Calculated properties

Task: estimate the PBE result for HfSnS3O [Cm] (+3.6% uniaxial strain along [010]).
Answer: volume 22.0 Å³/atom